Simulation summary

Within DFT-r2SCAN, CdLi2I4 (space group P-42m) ((001) in-plane biaxial strain of +1.2%) is found to have a strain along the (001) plane normal of -1.593 %.

Within rVV10, YHAt2 (space group P63/mmc) is found to have a lowest Γ-point phonon frequency excluding acoustic modes (imaginary reported as negative) of 13.53 cm-1.

KAu (potassium auride) (space group Fm-3m) was studied in DFT-r2SCAN, where its atomic volume equals 37.0 Å^3/atom.

Y4Se3SCl4 (space group Fmm2) was studied in rVV10 (remark: doubtful), where its hole eff. mass (directional harmonic avg.) equals 0.753 mₑ.